DFT results

free-standing (001) slab of polar orthorhombic (Pca21) HfO2 with 4 cation layers, polar axis [001], H2O-covered surfaces (2 H2O/26 Å² each)
functional: r²SCAN+rVV10
remark: not checked against measurements; it may have no barrier to the lower form; sensitive to the arrangement of H; only metastable; the k-mesh can miss a band edge
depth of the bulk conduction band minimum below the vacuum level of the positive polar face: -0.43 eV
depth of the bulk conduction band minimum below the vacuum level of the negative polar face: 0.29 eV

third intermediate in the aqueous cleavage of the Si-N bond of Si(NH2)2F-NH2 (a cluster model of silicon nitride) by HF with H3O⁺, 3 further explicit waters, etchant at 1 mol/L, its parts already together, associative path; at this point: adduct
functional: B3LYP-D4/C-PCM
Si(central)–N(leaving) bond length: 1.942 Å
length of the new Si-O bond: 1.849 Å
angle between the newly bound group and the leaving group at the reaction center: 91 deg

single Mo adatom on Ta(110) with 0.25 ML Si substituted into the top layer
functional: PBEsol
remark: not checked against measurements; the added element's arrangement is assumed
ΔE_hop, easy direction: 1.816 eV
Ea (exchange mechanism, adatom with surface atom): 0.947 eV

CH3Cl adsorbate on Ir(111)
functional: rev-vdW-DF2
remark: this method missed its lab check
surface binding energy of the adsorbate, Eb (negative if bound): -0.57 eV
energy of formation from CH4(g), HCl(g) and H2(g): 0.27 eV

bare (0001) face of ruthenium, reaction Ru(dmbd)(CO)3 → Ru(dmbd)(CO)2* + CO* (Ru(dmbd)(CO)3 = tricarbonyl(2,3-dimethylbutadiene)ruthenium) at a full inhibitor layer of ethanol (bound by EtOH → C2H5O* + ½ H2; 5.7 per nm²), 1.57 nm² of surface per supercell
functional: optB88-vdW//r²SCAN+rVV10
remark: not checked against measurements; the inhibitors move aside, over an unknown barrier
ΔE_rxn (separated reactants → adsorbed products): -0.66 eV

gaseous HfO2, name: hafnium dioxide
functional: binary-encounter-Bethe (BEB) theory on Hartree-Fock orbitals with an ωB97M-V threshold
remark: not checked against measurements; Hartree-Fock's electronic state may differ from DFT's
electron-impact ionisation rate coefficient for Maxwellian electrons at kT = 2 eV: 2.7e-16 m³/s
electron-impact ionisation rate coefficient for Maxwellian electrons at kT = 3 eV: 2.1e-15 m³/s
electron-impact ionisation rate coefficient for Maxwellian electrons at kT = 5 eV: 1.3e-14 m³/s
electron-impact ionisation rate coefficient for Maxwellian electrons at kT = 10 eV: 6e-14 m³/s

hydroxylated α-cristobalite SiO2(101) (single silanols, 4.9 OH/nm²), O atom (bonded to Mo) of intact adsorbed MoOCl4, coverage 0.61 × 10¹⁴ cm⁻²
functional: r²SCAN ΔSCF on r²SCAN+rVV10 geometries
remark: its lab check passed, but had no case like this
O 1s BE (vs. E_vac of the adsorbate-free surface, one-point calibration to experiment): 537.98 eV
O 1s BE shift from the substrate signal: 0.01 eV
initial-state term of ΔEB(O 1s) relative to the substrate line: 1.84 eV
final-state (screening) contribution to the O 1s binding energy shift from the substrate line: -1.83 eV

gaseous TaCl2(NH2), name: amidodichlorotantalum
functional: ωB97X-D3(BJ)
remark: a ground state's spin is unsure
ZPE correction: 0.726 eV
lowest harmonic vibrational wavenumber: 83 cm⁻¹
highest harmonic vibrational frequency: 3646 cm⁻¹

the gas-phase dissociation W(CO)2(NH3) → W(CO)2 + NH3
functional: r²SCAN-D4//ωB97X-D3(BJ)
remark: not checked against measurements
BDE(0 K): 1.46 eV

Ni segregant at the O-terminated Mo(110)/SiO2(0001) coincidence interface (SiO2 as α-quartz), area per solute 1.19 nm², supercell with 17:6 surface cells, rotation angle 4.7°, in-plane strains in SiO2 of -0.9% and -4.3%
functional: r2SCAN
remark: not checked against measurements; an idealized interface, with no sites tried inside the SiO2; the partner has distorted
minimum segregation energy over all sites, relative to a substitutional site in bulk Mo (negative if bound): -1.41 eV

amorphous InGaZnO4 with a low mass density of 4.75 g cm⁻³, O atom (bonded to 1 In, 1 Ga and 1 Zn; 2.98 Å from the defect) at interstitial H (charge -1; as H on metal; nearest metals Ga at 1.6 Å, Zn at 2.1 Å, Ga at 3.2 Å, Zn at 3.4 Å and In at 3.7 Å)
functional: r2SCAN
remark: such values missed their lab check; a learned potential made the glass; usually not the lowest form at this charge
¹⁷O QCC (C_Q): 3.71 MHz
quadrupolar asymmetry: 0.76

clean C54-TiSi2(001) relative to a-SiO2 with a surface coverage of 4.1 OH nm⁻², initial uptake of MoCl5 after the inhibitor acetylacetone (enol) (100 Pa; a full layer wherever it stays), precursor pressure of 10 Pa
functional: transition-state theory on optB88-vdW//r²SCAN+rVV10 (no better than guessing on published processes)
remark: r2SCAN+rVV10 missed its lab check on sticking probabilities; first steps on ideal surfaces, not a film's selectivity; one patch of a glass that a learned potential made; the limits are for a further step that takes 1 s or no time; the slab has a lower form; this approach missed its lab check on selectivity; uptake on SiO2 may be too low; uptake on TiSi2(001) may be too high
lower-bound estimate of the decadic logarithm of the uptake-rate ratio of TiSi2(001) to SiO2 at 400 °C: -3.0
lower-bound estimate of the decadic logarithm of the uptake-rate ratio of TiSi2(001) to SiO2 at 550 °C: -5.0
upper limit of the base-10 logarithm of the uptake rate on TiSi2(001) relative to SiO2 at 400 °C: 0.4
upper limit of the base-10 logarithm of the uptake rate on TiSi2(001) relative to SiO2 at 550 °C: 1.0

one N atom replacing one O atom in amorphous In-Ga oxide (In:Ga atomic ratio 2:1), mean for 3 sites with 1 indium and 2 gallium next to the defect anion, Fermi level at the bottom of the conduction band, ½N2 and ½O2 as references
functional: HSE06
remark: a learned potential made the glass; not checked against measurements, and a related check on crystals missed; a single hole may be bound too weakly
formation energy of the defect in the 0 charge state: 4.70 eV

AlBr3 adsorbed on W(110)
functional: detailed balance with unit sticking on rev-vdW-DF2
remark: this method missed its lab check on binding energies; a pose with a barely broken bond is lower; some starts fell apart, so it may be short-lived
log10 of the thermal desorption rate constant k_des in s⁻¹ at 200 °C: -12.1
log10 of the thermal desorption rate constant k_des in s⁻¹ at 300 °C: -7.2
log10 of the thermal desorption rate constant k_des in s⁻¹ at 400 °C: -3.7

clean TiN(100), Al atom (bonded to 3 C, and to N of the surface) of intact adsorbed AlEt3, coverage 0.86 × 10¹⁴ cm⁻²
functional: r²SCAN+rVV10
shortest Al–C bond length: 2.00 Å
Al-C bond length (max): 2.06 Å
Al–N(surf) bond length: 1.93 Å
vertical position with respect to the top non-H surface atom prior to adsorption: 2.0 Å

aluminum nitride, N vacancy (V_{N}), total magnetic moment 1 μB for q = 0 and 0 μB for q = -1
functional: HSE06
remark: the spin is unsure; such values missed their lab check
photoluminescence linewidth at 0 K for recombination of a valence-band hole with the defect in charge state -1: 0.55 eV